Simulation summary

Formula	Space group	System	Theory	Remark	Result
β1-PdZn	-	-	r²SCAN	-	intermediate-to-maximum principal plasma frequency ratio 0.70; solar-weighted absorptance of a planar surface 32 %; T_vis (daylight, 10 nm thick film) 39 %; Q_LSP (−ε′/ε″) at 532 nm 0.341; 532 nm reflectivity 54 %; polarised reflectance contrast ΔR at 532 nm 18 points
orthorhombic Sc5Si4	#64	-	r²SCAN	-	incompressibility 92 GPa
MgNi4As2	P42/mnm	-	r²SCAN	-	net spin moment 0.00 μB per atom
cubic H6Mg2Os	#225	-	r2SCAN with independent particles and HSE06's gap, at 589 nm	-	optical birefringence at λ = 589 nm (provided ħω is below the direct bandgap) 0.000; sub-direct-gap refractive index n(589 nm) 2.23
FeNi4	I4/m	-	r²SCAN	-	mean atomic volume 10.8 Å3/atom
Mg2Pd5Al	Pbam	-	r²SCAN	-	density 8.48 g/cc; E_compound − E_competing phases -45 meV/atom; atomisation energy per atom 4.20 eV/atom; total density of states (TDOS) at EF 0.20 per eV per atom
monoclinic La2O6PdZn	#14	-	r²SCAN	-	net spin moment 0.00 μB per atom
Ba2TeF2	P-3m1	-	r²SCAN	-	G-modulus 21 GPa; elastic modulus 53 GPa
triclinic Hf3O8Sn	#2	-	HSE	-	calculated minimum direct band gap 5.31 eV; density 9.34 g/cc; E_compound − E_competing phases 43 meV/atom
cubic Al2OTi3	#213	-	r²SCAN	without scattering by electrons; metallic, and in good metals electrons carry most of the heat; the lattice part leaves out scattering by electrons, so may be too high	electronic thermal conductivity from the Wiedemann–Franz law at 300 K 6.90 W/mK; κph,a (300 K, r2SCAN BTE) 16.95 W/mK; lattice thermal conductivity along the b axis at 300 K (BTE, r2SCAN) 16.95 W/mK; lattice thermal conductivity along the c axis at 300 K (BTE, r2SCAN) 16.95 W/mK; isotopically pure average lattice thermal conductivity at 300 K (r2SCAN, BTE) 17.38 W/mK; maximum directional lattice thermal conductivity at 300 K from the Boltzmann transport equation with r2SCAN 16.95 W/mK
trigonal Bi2S5Sn2	#164	-	r2SCAN+rVV10	-	G-modulus 24 GPa; elastic modulus 61 GPa
tetragonal GeO8Zr3	#121	-	an optimally tuned hybrid (PBE-based, with a spin-orbit correction)	-	excess of the minimum direct energy gap over Eg as predicted by the optimally tuned hybrid 0.19 eV
orthorhombic AgCuO4V	#62	-	r²SCAN	-	mean atomic volume 11.9 Å3/atom
rhombohedral Pb4S4SnTe	#160	(10-17) slab	r2SCAN+rVV10	-	surface energy per unit area 0.38 J m⁻²
perovskite BiO3Sr	-	-	r²SCAN	-	ΔHf -2.00 eV/atom
monoclinic AlNaO8Ti3	#8	-	r²SCAN	-	incompressibility 194 GPa
Al2CO	R-3m	-	DD-r2SCANH	-	calculated band gap 2.35 eV
tetragonal Cd4MgS5	#82	-	HSE	-	net spin moment 0.00 μB per atom
tetragonal Au2Sc2Sn	#127	-	r²SCAN	-	net spin moment 0.00 μB per atom
monoclinic Cu2S3SiTeZn	#8	-	Boltzmann equation in r2SCAN	-	off-diagonal share of the lattice thermal conductivity at 300 K from r2SCAN Boltzmann transport 1.70 %; anisotropy factor κ_lat(max)/κ_lat(min) at T = 300 K from the BTE with the r2SCAN meta-GGA 1.28; worst-direction phonon thermal conductivity kph at 300 K (Boltzmann transport, r2SCAN) 5.10 W/mK; r2SCAN BTE mode-averaged phonon linewidth normalized by frequency at 300 K 2.92 %; average κL (r2SCAN, 300 K) 5.68 W/mK
thiospinel CuS4Zr2	-	-	r2SCAN+rVV10	-	G-modulus 33 GPa; elastic modulus 90 GPa
karrooite (MgTi2O5)	Cmcm	-	the Bethe-Salpeter equation (on r2SCAN's bands, from G0W0's gap)	-	calculated lowest dipole-allowed excitonic transition energy (using the G_0W_0 gap) 4.47 eV
tetragonal As4BeMgSn2	#82	(112) slab	r2SCAN+rVV10	may be polar	surface energy per unit area 0.96 J m⁻²
monoclinic GeO9V3	#15	-	r2SCANh	-	calculated minimum direct band gap 1.36 eV; density 3.26 g/cc; E_compound − E_competing phases 58 meV/atom